Computed values

In the lab, Ga2S3 (Cc) shows a cohesive energy of 3.92 eV per atom (heats of formation). In the lab, Ga2S3 (β) shows a density of 3.63 g/cm³ (300 K). r2SCAN+rVV10 gives gallium(III) sulfide (Ga2S3) (space group P-3m1, No. 164) (NM calculation) a density of 3.86 g/cm^3 and an atomization energy per atom of 3.81 eV/atom. r²SCAN gives LiSc3Si2TeY2 (space group I4/mmm, No. 139) a density of 4.03 g/cm^3, an atomization energy per atom of 4.53 eV/atom and a density of states at the Fermi energy of 0.492 per eV per atom. r²SCAN gives Ge5O8 (space group P2_1/c, No. 14) a density of 5.50 g/cm^3, a decomposition energy ΔEd (compound minus competing phases) of 36 meV atom⁻¹ and an atomization energy per atom of 4.88 eV/atom. r²SCAN predicts that Ca2Sc5O9 (space group C2/m) has a density of 3.96 g/cm^3, a decomposition energy ΔEd (compound minus competing phases) of 5 meV atom⁻¹, an atomization energy per atom of 6.74 eV/atom and a density of states at the Fermi energy of 0.08 per eV per atom. r²SCAN gives Ni2IrPt2 (space group R-3m) a density of 17.16 g/cm^3, a decomposition energy ΔEd (compound minus competing phases) of 50 meV atom⁻¹, an atomization energy per atom of 5.61 eV/atom and a density of states at the Fermi energy of 0.66 per eV per atom. r²SCAN predicts that CaOs6Ru45W4 (space group P-6m2, No. 187) has a density of 13.84 g/cm^3, a decomposition energy ΔEd (compound minus competing phases) of 48 meV atom⁻¹ and a density of states at the Fermi energy of 0.83 per eV per atom. r2SCAN+rVV10 gives Sc4Si3 (space group I-43d) a density of 3.22 g/cm^3, an atomization energy per atom of 5.26 eV/atom and a density of states at the Fermi energy of 0.132 per eV per atom. r2SCAN+rVV10 gives KTcN2 (space group Cmce) a density of 3.85 g/cm^3, an atomization energy per atom of 4.62 eV/atom and a density of states at the Fermi energy of 0.125 per eV per atom. r²SCAN gives BGdGeO5 (space group P2_1/c, No. 14) a density of 5.80 g/cm^3, a decomposition energy ΔEd (compound minus competing phases) of 7 meV atom⁻¹ and an atomization energy per atom of 6.25 eV/atom. r2SCAN+rVV10 gives IrRhSnTe (space group Pmn2_1, No. 31) a density of 11.99 g/cm^3, a decomposition energy ΔEd (compound minus competing phases) of 151 meV atom⁻¹, an atomization energy per atom of 5.11 eV/atom and a density of states at the Fermi energy of 0.42 per eV per atom. r²SCAN gives B4MnSc (space group Pbam, No. 55) a density of 4.51 g/cm^3, a decomposition energy ΔEd (compound minus competing phases) of -29 meV atom⁻¹, an atomization energy per atom of 6.03 eV/atom and a density of states at the Fermi energy of 0.25 per eV per atom. r²SCAN predicts that Cu2SeSiTe2 (space group Cmc2_1, No. 36) has a density of 5.62 g/cm^3, a decomposition energy ΔEd (compound minus competing phases) of 63 meV atom⁻¹ and an atomization energy per atom of 3.41 eV/atom. r²SCAN predicts that IrPt2 (space group P-3m1, No. 164) (NM calculation) has a density of 21.61 g/cm^3, an atomization energy per atom of 6.10 eV/atom and a density of states at the Fermi energy of 1.444 per eV per atom. r²SCAN predicts that NiZnGe (space group P63/mmc) has a density of 8.07 g/cm^3, a decomposition energy ΔEd (compound minus competing phases) of 246 meV atom⁻¹, an atomization energy per atom of 3.28 eV/atom and a density of states at the Fermi energy of 0.38 per eV per atom. r²SCAN predicts that rosiaite-type strontium metaantimonate has a density of 5.42 g/cm^3, a decomposition energy ΔEd (compound minus competing phases) of -104 meV atom⁻¹ and an atomization energy per atom of 4.74 eV/atom. r2SCAN+U+rVV10 gives tin tungstate (SnWO4) (space group P2_13, No. 198) a density of 6.43 g/cm^3 and a decomposition energy ΔEd (compound minus competing phases) of 84 meV atom⁻¹. r²SCAN gives Ge4In2Ir4Sr (space group I-42m, No. 121) a density of 10.81 g/cm^3 and an atomization energy per atom of 5.15 eV/atom. r²SCAN gives Mg5Pd4Sb4 (space group P-43m, No. 215) a density of 6.55 g/cm^3, a decomposition energy ΔEd (compound minus competing phases) of 46 meV atom⁻¹, an atomization energy per atom of 3.31 eV/atom and a density of states at the Fermi energy of 0.24 per eV per atom. r²SCAN gives Ga5O12Tl3 (space group P2_1, No. 4) a density of 7.59 g/cm^3, a decomposition energy ΔEd (compound minus competing phases) of 42 meV atom⁻¹ and an atomization energy per atom of 4.28 eV/atom. r2SCAN+rVV10 gives CsNaMoO4 (space group F-43m) a density of 2.87 g/cm^3, a decomposition energy ΔEd (compound minus competing phases) of 116 meV atom⁻¹ and an atomization energy per atom of 4.93 eV/atom. r²SCAN gives Ba6F6OSe2 (space group P-31m, No. 162) a density of 5.02 g/cm^3, a decomposition energy ΔEd (compound minus competing phases) of 86 meV atom⁻¹ and an atomization energy per atom of 5.12 eV/atom. r2SCAN+rVV10 predicts that MgAlSbTe (space group Pmn21) has a density of 4.00 g/cm^3, a decomposition energy ΔEd (compound minus competing phases) of 49 meV atom⁻¹ and an atomization energy per atom of 3.30 eV/atom. As measured, Re2O7 (P212121) has a density of 6.1 g/cm³ (298 K). As measured, Re2O7 (rhombic, P212121) has a cohesive energy of 5.2299 eV per atom (0 K). r²SCAN gives rhenium(VII) oxide (Re2O7) (space group P2_1/c, No. 14) a density of 5.85 g/cm^3, a decomposition energy ΔEd (compound minus competing phases) of 7 meV atom⁻¹ and an atomization energy per atom of 5.52 eV/atom. r²SCAN predicts that C2SiTh (space group Pbca, No. 61) has a density of 8.38 g/cm^3, a decomposition energy ΔEd (compound minus competing phases) of 298 meV atom⁻¹ and an atomization energy per atom of 6.57 eV/atom.